DFT results

Formula	Case	Theory	Remark	Result
GaN (wurtzite), Ca content 8.33% and Nb content 4.17% of cation sites	cell and ions relaxed to zero stress, one Ga42Ca4Nb2N48 SQS cell, single ferroelectric domain	DFT-HSE06	not checked against measurements	stress-form piezoelectric constant (e33) 0.96 C/m2; stress-form piezoelectric constant (e31) -0.40 C/m2; stress-form piezoelectric constant (e15) -0.27 C/m2; e31,f -0.73 C/m2
polar orthorhombic (Pca21) HfO2 with La on 6.25% of the cation sites and P on 6.25% of the cation sites	stress-free, one quasi-random Hf28La2P2O64 cell, single domain, axis 1 the long one and 3 along the polarization as counted from fluorite	r2SCAN+rVV10	not checked against measurements; the polar phase is strongly distorted	stress-form piezoelectric constant (e33) -2.01 C/m2; stress-form piezoelectric constant (e31) -0.53 C/m2; stress-form piezoelectric constant (e32) -1.72 C/m2; stress-form piezoelectric constant (e15) 0.28 C/m2; stress-form piezoelectric constant (e24) 0.11 C/m2